Calculated properties

| Compound | Symmetry | Method | Result |
|---|---|---|---|
| Al4AgLa5 | P4/mmm | r²SCAN | ρλ along the worst axis 55.6 ×10⁻¹⁶ Ω m² |
| Bi2InMg2 | P2_1/m | r2SCAN+rVV10 | ρλ along the worst axis 33.2 ×10⁻¹⁶ Ω m² |
| TaCuTe2 | P2_1/m | r²SCAN | ρλ along the worst axis 71.6 ×10⁻¹⁶ Ω m² |
| Ga2In5Mg | I4/mmm | r²SCAN | ρλ along the worst axis 8.93 ×10⁻¹⁶ Ω m² |
| Y3PdGa12 | P4/mmm | r²SCAN | ρλ along the worst axis 24.2 ×10⁻¹⁶ Ω m² |
| Y6NiPt | Pmc21 | r²SCAN | ρλ along the worst axis 50.1 ×10⁻¹⁶ Ω m²; degree of transport spin polarisation -7 % |
| Fe4VTi5 | P4/mmm | r²SCAN | ρλ along the worst axis 46.5 ×10⁻¹⁶ Ω m² |
| Ga5Ag3 | Imm2 | r²SCAN | ρλ along the worst axis 14.8 ×10⁻¹⁶ Ω m² |
| Pt5Sc4Y | P4/mmm | r²SCAN | ρλ along the worst axis 34.3 ×10⁻¹⁶ Ω m² |
| Ag15InSn4 | P4/mmm | r²SCAN | ρλ along the worst axis 13.5 ×10⁻¹⁶ Ω m² |
| CoAuTe2 | R-3m | r²SCAN | ρλ along the worst axis 51.3 ×10⁻¹⁶ Ω m²; degree of transport spin polarisation 40 % |
| Sn8IrCa4 | Pmm2 | r²SCAN | ρλ along the worst axis 57.1 ×10⁻¹⁶ Ω m² |